Relaxed structures from a DFT study of Au on Si's site next to interstitial Li in Si (Fd-3m)

They can include metastable forms, forms that only their symmetry keeps from distorting, and reference structures, such as a clean host or a free molecule. Many lattices were held, and may come from another functional. Learned potentials proposed many of the starting structures, and made any amorphous part.

A supercell with the defect (1 Au, 1 Li and 215 Si atoms, charge -1, net moment 1 μB), relaxed in r2SCAN:
217
Lattice="16.3327 0 0 0 0 16.3327 0 -16.3327 0" pbc="T T T"
Si 0.709 -15.661 0.711
Si 6.134 -15.656 0.677
Si 11.577 -15.671 0.653
Si 3.413 -12.93 0.683
Si 8.856 -12.939 0.673
Si 14.288 -12.94 0.68
Si 0.682 -10.204 0.685
Si 6.13 -10.212 0.68
Si 11.572 -10.217 0.675
Si 3.401 -7.486 0.682
Si 8.85 -7.491 0.68
Si 14.289 -7.484 0.681
Si 0.678 -4.762 0.68
Si 6.124 -4.767 0.682
Si 11.574 -4.793 0.711
Si 3.407 -2.044 0.683
Si 8.827 -2.041 0.701
Si 14.289 -2.041 0.663
Si 4.773 -14.293 2.039
Si 10.223 -14.305 2.025
Si 15.659 -14.292 2.042
Si 2.045 -11.569 2.04
Si 7.494 -11.574 2.035
Si 12.936 -11.569 2.041
Si 10.212 -8.853 2.037
Si 4.767 -8.848 2.039
Si 15.653 -8.843 2.041
Si 2.039 -6.123 2.041
Si 7.489 -6.127 2.04
Si 4.765 -3.406 2.044
Si 10.206 -3.408 2.042
Si 15.646 -3.395 2.034
Si 12.934 -0.684 2.032
Si 12.926 -6.144 2.061
Si 2.064 -0.683 2.061
Si 7.473 -0.688 2.056
Si 3.416 -15.653 3.41
Si 8.85 -15.654 3.395
Si 14.291 -15.654 3.398
Si 0.682 -12.928 3.402
Si 6.129 -12.93 3.398
Si 11.57 -12.934 3.395
Si 3.404 -10.207 3.402
Si 8.848 -10.21 3.398
Si 14.292 -10.206 3.403
Si 0.679 -7.483 3.404
Si 6.125 -7.486 3.402
Si 11.569 -7.498 3.409
Si 3.4 -4.764 3.404
Si 8.847 -4.766 3.405
Si 14.291 -4.764 3.401
Si 0.681 -2.044 3.402
Si 6.117 -2.044 3.412
Si 11.57 -2.042 3.397
Si 2.045 -14.289 4.76
Si 7.489 -14.291 4.755
Si 12.932 -14.292 4.759
Si 4.767 -11.569 4.761
Si 10.211 -11.569 4.756
Si 15.656 -11.566 4.762
Si 2.041 -8.845 4.762
Si 7.488 -8.847 4.761
Si 12.931 -8.844 4.762
Si 4.763 -6.124 4.764
Si 10.208 -6.128 4.763
Si 15.65 -6.122 4.764
Si 2.039 -3.403 4.766
Si 7.485 -3.405 4.765
Si 12.929 -3.402 4.762
Si 4.764 -0.683 4.766
Si 10.21 -0.681 4.76
Si 15.652 -0.68 4.761
Si 0.682 -15.651 6.12
Si 6.119 -15.651 6.113
Si 11.568 -15.65 6.122
Si 3.403 -12.928 6.123
Si 8.844 -12.927 6.115
Si 14.291 -12.927 6.119
Si 0.679 -10.204 6.126
Si 6.125 -10.206 6.123
Si 11.567 -10.194 6.109
Si 3.4 -7.484 6.126
Si 8.845 -7.484 6.126
Si 14.288 -7.484 6.126
Si 0.678 -4.765 6.127
Si 6.123 -4.764 6.128
Si 11.566 -4.763 6.123
Si 3.408 -2.043 6.12
Si 8.845 -2.041 6.122
Si 14.288 -2.039 6.124
Si 4.766 -14.288 7.482
Si 10.195 -14.291 7.474
Si 15.655 -14.288 7.482
Si 2.042 -11.565 7.484
Si 7.487 -11.567 7.483
Si 12.933 -11.54 7.456
Si 4.763 -8.845 7.485
Si 10.208 -8.844 7.484
Si 15.651 -8.842 7.488
Si 2.039 -6.124 7.489
Si 7.485 -6.123 7.488
Si 12.927 -6.122 7.487
Si 4.762 -3.403 7.489
Si 10.208 -3.4 7.485
Si 15.642 -3.407 7.485
Si 2.057 -0.675 7.47
Si 7.469 -0.679 7.465
Si 12.922 -0.684 7.488
Si 3.408 -15.651 8.845
Si 8.816 -15.655 8.82
Si 14.285 -15.643 8.837
Si 0.682 -12.929 8.845
Si 6.123 -12.927 8.845
Si 11.543 -12.87 8.787
Si 3.4 -10.204 8.847
Si 8.842 -10.202 8.845
Si 14.289 -10.205 8.848
Si 6.122 -7.483 8.848
Si 11.565 -7.483 8.849
Si 3.401 -4.766 8.85
Si 8.847 -4.762 8.849
Si 0.717 -2.061 8.81
Si 6.127 -2.043 8.846
Si 0.674 -7.479 8.852
Si 14.275 -4.755 8.858
Si 11.554 -2.035 8.854
Si 12.847 -14.234 10.143
Si 2.046 -14.288 10.205
Si 7.483 -14.288 10.203
Si 4.764 -11.565 10.205
Si 10.197 -11.562 10.209
Si 15.651 -11.572 10.209
Si 2.037 -8.842 10.208
Si 7.485 -8.842 10.207
Si 12.928 -8.844 10.209
Si 4.762 -6.123 10.21
Si 10.211 -6.118 10.214
Si 15.644 -6.116 10.214
Si 2.042 -3.408 10.217
Si 7.493 -3.396 10.215
Si 12.926 -3.377 10.227
Si 4.767 -0.681 10.207
Si 10.178 -0.652 10.176
Si 15.689 -0.733 10.172
Si 11.556 -15.667 11.501
Si 6.13 -15.655 11.569
Si 0.691 -15.644 11.574
Li 14.247 -15.645 11.605
Si 3.408 -12.928 11.569
Si 8.844 -12.934 11.573
Si 14.289 -12.931 11.572
Si 0.679 -10.206 11.57
Si 6.122 -10.204 11.568
Si 11.57 -10.211 11.57
Si 3.4 -7.485 11.571
Si 8.845 -7.485 11.572
Si 14.285 -7.481 11.574
Si 0.671 -4.76 11.582
Si 6.127 -4.766 11.57
Si 11.557 -4.749 11.583
Si 3.404 -2.04 11.571
Si 8.864 -2.041 11.572
Si 14.285 -2.025 11.582
Si 4.769 -14.292 12.929
Si 10.225 -14.314 12.892
Si 7.485 -11.566 12.925
Si 12.926 -11.577 12.935
Si 2.07 -11.542 12.927
Si 4.765 -8.844 12.93
Si 10.209 -8.848 12.931
Si 15.65 -8.844 12.931
Si 2.041 -6.125 12.933
Si 7.467 -6.145 12.937
Si 12.926 -6.115 12.932
Si 4.766 -3.404 12.931
Si 15.638 -3.383 12.931
Si 2.041 -0.685 12.936
Si 7.495 -0.684 12.927
Si 15.717 -14.238 13.012
Si 10.176 -3.428 12.966
Au 12.834 -0.699 13.02
Si 3.406 -15.653 14.291
Si 8.875 -15.669 14.283
Si 14.363 -15.678 14.299
Si 11.581 -12.968 14.28
Si 0.74 -12.874 14.319
Si 6.134 -12.935 14.291
Si 3.418 -10.197 14.292
Si 8.854 -10.218 14.29
Si 14.291 -10.211 14.291
Si 0.677 -7.484 14.294
Si 6.119 -7.5 14.293
Si 11.567 -7.483 14.292
Si 3.406 -4.767 14.293
Si 8.817 -4.793 14.289
Si 14.276 -4.748 14.3
Si 11.516 -2.125 14.343
Si 0.678 -2.041 14.302
Si 6.13 -2.044 14.291
Si 7.504 -14.305 15.639
Si 12.968 -14.321 15.63
Si 4.772 -11.571 15.65
Si 10.224 -11.589 15.639
Si 15.645 -6.116 15.647
Si 2.054 -14.295 15.665
Si 15.651 -11.564 15.663
Si 7.492 -8.854 15.651
Si 2.043 -8.846 15.651
Si 12.93 -8.847 15.65
Si 4.766 -6.13 15.654
Si 10.205 -6.125 15.656
Si 2.045 -3.404 15.651
Si 7.485 -3.408 15.656
Si 12.894 -3.428 15.684
Si 4.769 -0.683 15.651
Si 10.196 -0.724 15.664
Si 15.689 -0.66 15.679

A supercell with the defect (1 Au, 1 Li and 63 Si atoms, charge -1, net moment 1 μB), relaxed in r2SCAN:
65
Lattice="10.8884 0 0 0 0 10.8885 0 -10.8885 0" pbc="T T T"
Si 0.674 -4.784 0.62
Si 0.672 -10.197 0.693
Si 6.117 -10.208 0.691
Si 3.398 -7.469 0.689
Si 8.862 -7.484 0.683
Li 3.356 -4.762 0.723
Si 6.132 -4.758 0.689
Si 3.395 -2.045 0.689
Si 8.843 -2.043 0.686
Si 4.753 -8.828 2.04
Si 7.491 -6.131 2.044
Si 10.224 -3.423 2.007
Si 2.036 -0.681 2.046
Si 7.494 -0.669 2.047
Si 10.191 -8.859 2.073
Au 1.945 -6.153 2.135
Si 4.817 -3.359 2.123
Si 3.389 -10.197 3.409
Si 8.845 -10.224 3.397
Si 6.127 -7.487 3.414
Si 3.467 -4.79 3.408
Si 8.869 -4.777 3.398
Si 0.689 -2.073 3.396
Si 6.169 -1.998 3.427
Si 0.628 -7.559 3.456
Si 2.077 -3.427 4.745
Si 2.012 -8.86 4.781
Si 7.497 -8.852 4.761
Si 10.203 -6.162 4.77
Si 4.797 -6.102 4.787
Si 7.504 -3.412 4.76
Si 4.759 -0.67 4.765
Si 10.223 -0.689 4.752
Si 0.688 -10.223 6.129
Si 6.123 -10.203 6.125
Si 3.4 -7.484 6.11
Si 8.84 -7.484 6.132
Si 0.687 -4.776 6.104
Si 6.143 -4.768 6.144
Si 3.397 -2.044 6.126
Si 8.855 -2.044 6.116
Si 10.211 -8.85 7.476
Si 4.754 -8.843 7.482
Si 2.039 -6.13 7.482
Si 7.494 -6.132 7.479
Si 4.769 -3.398 7.486
Si 10.212 -3.411 7.468
Si 2.036 -0.669 7.477
Si 7.489 -0.68 7.481
Si 8.845 -10.203 8.847
Si 0.666 -7.482 8.848
Si 6.152 -7.503 8.82
Si 3.394 -4.758 8.841
Si 8.825 -4.764 8.828
Si 0.656 -1.998 8.802
Si 3.39 -10.204 8.855
Si 6.117 -2.033 8.851
Si 2.039 -8.824 10.222
Si 7.489 -8.845 10.218
Si 4.795 -6.178 10.177
Si 10.182 -6.096 10.177
Si 1.961 -3.357 10.155
Si 7.482 -3.395 10.202
Si 4.755 -0.677 10.214
Si 10.204 -0.669 10.211

A supercell with the defect (1 Au, 1 Li and 63 Si atoms, charge -1, net moment 1 μB), relaxed in HSE06:
65
Lattice="10.8884 0 0 0 0 10.8885 0 -10.8885 0" pbc="T T T"
Si 0.673 -4.787 0.612
Si 0.672 -10.197 0.693
Si 6.115 -10.207 0.691
Si 3.399 -7.467 0.686
Si 8.862 -7.484 0.683
Li 3.36 -4.752 0.738
Si 6.133 -4.756 0.69
Si 3.396 -2.045 0.69
Si 8.844 -2.044 0.686
Si 4.752 -8.826 2.041
Si 7.492 -6.131 2.043
Si 10.227 -3.426 2.003
Si 2.036 -0.68 2.046
Si 7.493 -0.67 2.043
Si 10.19 -8.861 2.073
Au 1.943 -6.151 2.14
Si 4.821 -3.355 2.124
Si 3.388 -10.196 3.409
Si 8.843 -10.226 3.396
Si 6.127 -7.487 3.413
Si 3.474 -4.791 3.412
Si 8.87 -4.777 3.397
Si 0.689 -2.076 3.393
Si 6.171 -1.997 3.431
Si 0.623 -7.562 3.46
Si 2.079 -3.428 4.743
Si 10.223 -0.691 4.749
Si 2.01 -8.861 4.782
Si 7.497 -8.853 4.76
Si 10.201 -6.163 4.772
Si 4.801 -6.105 4.788
Si 7.505 -3.413 4.76
Si 4.758 -0.668 4.766
Si 0.686 -10.226 6.13
Si 6.122 -10.202 6.126
Si 3.399 -7.484 6.11
Si 8.836 -7.485 6.134
Si 0.687 -4.777 6.102
Si 6.144 -4.768 6.145
Si 3.396 -2.044 6.126
Si 8.855 -2.045 6.117
Si 10.211 -8.851 7.475
Si 4.752 -8.843 7.483
Si 2.04 -6.13 7.481
Si 7.491 -6.13 7.481
Si 4.769 -3.398 7.485
Si 10.213 -3.412 7.467
Si 2.038 -0.67 7.478
Si 7.489 -0.679 7.481
Si 8.844 -10.203 8.847
Si 0.666 -7.483 8.846
Si 6.15 -7.503 8.822
Si 3.393 -4.757 8.841
Si 8.825 -4.764 8.827
Si 0.655 -1.998 8.802
Si 6.118 -2.034 8.85
Si 3.389 -10.204 8.856
Si 2.038 -8.823 10.221
Si 7.488 -8.844 10.218
Si 4.796 -6.172 10.177
Si 10.182 -6.099 10.172
Si 1.963 -3.356 10.154
Si 7.484 -3.395 10.2
Si 4.755 -0.678 10.213
Si 10.204 -0.669 10.211

A supercell with the defect (1 Au, 1 Li and 63 Si atoms, charge -1, net moment 1 μB), relaxed in PBEsol:
65
Lattice="10.8884 0 0 0 0 10.8885 0 -10.8885 0" pbc="T T T"
Si 0.684 -4.792 0.622
Si 0.674 -10.195 0.694
Si 6.117 -10.21 0.691
Si 3.4 -7.461 0.686
Si 8.861 -7.484 0.684
Li 3.365 -4.763 0.717
Si 6.126 -4.758 0.69
Si 3.394 -2.052 0.691
Si 8.845 -2.047 0.686
Si 4.751 -8.826 2.037
Si 7.487 -6.13 2.044
Si 10.227 -3.429 2.004
Si 2.036 -0.683 2.046
Si 7.498 -0.669 2.048
Si 10.192 -8.857 2.072
Au 1.947 -6.167 2.133
Si 4.818 -3.357 2.128
Si 3.388 -10.194 3.407
Si 8.847 -10.223 3.396
Si 6.122 -7.485 3.416
Si 3.461 -4.796 3.398
Si 8.868 -4.777 3.396
Si 0.689 -2.076 3.395
Si 6.172 -1.993 3.433
Si 0.626 -7.555 3.459
Si 2.079 -3.43 4.743
Si 2.012 -8.857 4.781
Si 7.498 -8.852 4.758
Si 10.201 -6.158 4.772
Si 4.793 -6.097 4.79
Si 7.503 -3.414 4.761
Si 4.756 -0.666 4.766
Si 10.223 -0.689 4.75
Si 0.687 -10.222 6.127
Si 6.123 -10.202 6.124
Si 3.399 -7.483 6.111
Si 8.843 -7.488 6.129
Si 0.688 -4.776 6.105
Si 6.143 -4.766 6.149
Si 3.398 -2.047 6.126
Si 8.857 -2.045 6.115
Si 10.213 -8.851 7.476
Si 4.753 -8.843 7.482
Si 2.039 -6.131 7.487
Si 7.5 -6.136 7.474
Si 4.768 -3.398 7.491
Si 10.213 -3.411 7.469
Si 2.035 -0.667 7.473
Si 7.489 -0.68 7.48
Si 8.845 -10.202 8.846
Si 6.159 -7.506 8.814
Si 3.392 -4.759 8.847
Si 8.822 -4.761 8.828
Si 0.652 -1.991 8.8
Si 3.39 -10.205 8.855
Si 0.663 -7.481 8.851
Si 6.115 -2.029 8.852
Si 2.042 -8.822 10.223
Si 7.489 -8.845 10.219
Si 4.8 -6.183 10.172
Si 10.178 -6.092 10.18
Si 1.957 -3.355 10.155
Si 7.478 -3.394 10.202
Si 4.751 -0.679 10.218
Si 10.203 -0.666 10.214

A supercell with the defect (1 Au, 1 Li and 63 Si atoms, charge -1, net moment 1 μB), relaxed in RPBE:
65
Lattice="10.8884 0 0 0 0 10.8885 0 -10.8885 0" pbc="T T T"
Si 0.679 -4.787 0.616
Si 0.674 -10.195 0.693
Si 6.118 -10.21 0.691
Si 3.409 -7.468 0.674
Si 8.861 -7.482 0.683
Li 3.361 -4.768 0.723
Si 6.129 -4.757 0.689
Si 3.395 -2.049 0.69
Si 8.845 -2.046 0.686
Si 4.753 -8.826 2.038
Si 7.488 -6.13 2.044
Si 10.228 -3.427 2.005
Si 2.036 -0.682 2.046
Si 7.497 -0.67 2.047
Si 10.189 -8.86 2.07
Au 1.938 -6.179 2.145
Si 4.819 -3.355 2.125
Si 3.389 -10.194 3.406
Si 8.845 -10.225 3.396
Si 6.125 -7.485 3.415
Si 3.469 -4.788 3.405
Si 8.868 -4.775 3.396
Si 0.689 -2.075 3.395
Si 6.172 -1.993 3.431
Si 0.608 -7.57 3.477
Si 2.079 -3.428 4.743
Si 2.013 -8.861 4.785
Si 7.498 -8.852 4.759
Si 10.195 -6.156 4.777
Si 4.796 -6.099 4.789
Si 7.503 -3.412 4.761
Si 4.756 -0.666 4.765
Si 10.223 -0.689 4.75
Si 0.687 -10.224 6.129
Si 6.123 -10.202 6.124
Si 3.4 -7.482 6.111
Si 8.838 -7.486 6.133
Si 0.688 -4.774 6.104
Si 6.143 -4.766 6.147
Si 3.397 -2.045 6.125
Si 8.856 -2.044 6.116
Si 10.212 -8.851 7.475
Si 4.753 -8.843 7.482
Si 2.039 -6.129 7.484
Si 7.496 -6.133 7.477
Si 4.768 -3.396 7.488
Si 10.213 -3.41 7.469
Si 2.037 -0.668 7.475
Si 7.489 -0.679 7.481
Si 8.845 -10.202 8.847
Si 0.665 -7.481 8.848
Si 6.158 -7.505 8.815
Si 3.394 -4.757 8.843
Si 8.824 -4.761 8.828
Si 0.654 -1.992 8.801
Si 3.391 -10.205 8.854
Si 6.117 -2.03 8.851
Si 2.041 -8.824 10.219
Si 7.489 -8.845 10.219
Si 4.802 -6.177 10.169
Si 10.181 -6.095 10.177
Si 1.96 -3.355 10.154
Si 7.481 -3.394 10.202
Si 4.753 -0.678 10.216
Si 10.203 -0.667 10.213
